Calculated properties

formula & symmetry & case & theory & remark & result \\
\hline
alpha-Al$_{2}$O$_{3}$ & #167 & hydrogen–carbon defect pair ($\mathrm{H_{i}}$–$\mathrm{C_{Al}}$), energetically preferred configuration in each charge state & DFT-HSE06 & depends on the cell's size; not checked against measurements & (0/+2) charge transition level above the VBM 3.42 eV; pressure coefficient of ε(+2/0) − E$_{V}$ -17 meV/GPa; pressure derivative of the (+2/0) level depth below the conduction-band minimum 69 meV/GPa \\
α-cristobalite SiO$_{2}$(101) surface with 4.9 NH$_{2}$/nm² & - & band of the C-C stretch of CH3 bonded to C (mixed with the N-C stretch of CH3 bonded to N; the higher in wavenumber of 2 such; 2 modes per cell) at the reacting site after the step N-H* + Hf(NEtMe)4 → N-Hf(NEtMe)3* + HNEtMe, cell area 1.6 nm² & DFT-PBEsol & such values missed their lab check in r2SCAN+rVV10; one of several forms of this termination; the product may have lower forms & harmonic band position averaged over modes with intensities as weights 1005 cm-1 \\
bare θ-TaN(0001), ending in Ta & - & surface Ta atom (bonded to H and 3 N; level with the adsorbate-free surface's top heavy atom; one of 3 alike) beside reacted iPrOH (split into C3H7O (on Ta) and H (on Ta)), 1.12 nm⁻² coverage & r²SCAN ΔSCF on r²SCAN+rVV10 geometries & its lab check passed, but had no case like this; the surface is metastable, as it has a lower form; its calibration, in a metal, may not carry over; other products may be lower & Ta 4f7/2 binding energy (referenced to the Fermi level, calibrated to one measured line) 22.67 eV \\
bare C54-TiSi2(001) & - & Se atom (in HSe; bonded to H, and to Si and Ti of the surface) of reacted H2Se (split into HSe (on Si and Ti) and H (on Si and Ti)), coverage 0.64 per nm² & PBEsol ΔSCF on r²SCAN+rVV10 geometries & its lab check passed, but had no case like this; the thin slab distorts; the surface is metastable, as it has a lower form; its calibration, in a metal, may not carry over; other products may be lower & Se 3d5/2 binding energy (referenced to the Fermi level, calibrated to one measured line) 54.62 eV \\
amorphous In-Zn mixed oxide with a molar In-to-Zn ratio of 2:1 & - & Zn atom (bonded to 5 O at 1.86 to 2.39 Å), defect-free, melt-quenched sample 7 & LAK on r²SCAN geometries & such values missed their lab check; a learned potential made the glass & ⁶⁷Zn quadrupolar coupling constant C_Q -31.3 MHz \\
Al$_{3}$Ru$_{2}$ & #139 & free-standing (110) slab, 0.44 nm thick,, at 300 K, for charge transport in the [1$\bar{1}$$\bar{1}$] direction in a slab of 2 atomic planes & PBEsol on rescaled r²SCAN geometries & not checked against measurements; functionals differ widely on its moments & Sharvin conductance per unit width with E$_{F}$ shifted by -0.2 eV 5.11 G₀/nm; Sharvin conductance per unit width with E$_{F}$ shifted by -0.1 eV 4.44 G₀/nm; Sharvin conductance per unit width with E$_{F}$ shifted by +0.1 eV 3.49 G₀/nm; Sharvin conductance per unit width with E$_{F}$ shifted by +0.2 eV 3.45 G₀/nm \\
amorphous In-Zn mixed oxide with a molar In-to-Zn ratio of 1:3 & - & O atom (of a hydroxyl; neighbours Zn at 2.04 Å (which has 4 O), Zn at 2.05 Å (4 O), In at 2.21 Å (6 O); H at 1.005 Å; 1.01 Å from the defect) at interstitial H (charge +1; as a hydroxyl; nearest metals Zn at 2.3 Å, Zn at 2.4 Å, In at 2.7 Å, Zn at 2.9 Å and Zn at 3.2 Å), spectral broadening 1 eV, measured ZnO peak used as the energy calibration standard & r²SCAN with half a core hole & not checked against measurements; a learned potential made the glass; includes a lasting rearrangement of the glass & O K-edge XANES peak height (absolute cross section, peak 1 of 3) 1.04 Mb; oxygen K-edge photoabsorption cross section at peak 2 of 3 1.47 Mb; O K-edge XANES intensity at the top of peak 3 of 3 (as a cross section) 0.54 Mb \\
reaction MoO2(CH3C(O)CHC(CH2)O)(acac)* → MoO2(acac)* + CH3C(O)CHC(CH2)O* on Mo(111) & - & acac: acetylacetonate & r²SCAN+rVV10//rev-vdW-DF2 & this method puts whole depositions too far uphill & energy of reaction with all species adsorbed separately -0.44 eV \\